r²SCAN gives a Zn atom (bonded to 4 O; 3.89 Å from the defect) at an O vacancy holding one H (charge +1; as H on metal; the missing O was bonded to 4 Zn; nearest metals Zn at 1.9 Å, Zn at 2.0 Å, Zn at 2.2 Å, Zn at 2.3 Å and Zn at 2.7 Å) in amorphous In-Zn oxide (In:Zn = 1:5) (remark: such values missed their lab check; a learned potential made the glass) a quadrupole coupling C_Q of ⁶⁷Zn of 35.2 MHz and a field-gradient asymmetry η of 0.31. PBEsol on r2SCAN geometries gives rhodium diffusing by the vacancy mechanism in NiSi (Pnma, No. 62) (from Rh_Si plus V_Si, ground-state pair has Rh moved to the Ni sublattice, lattice parameters b < a < c) (remark: not checked against measurements; may not be converged with the cell's size; the host rearranges differently round the pair and the lone vacancy) a solute-vacancy binding energy (positive if they attract) of 0.57 eV.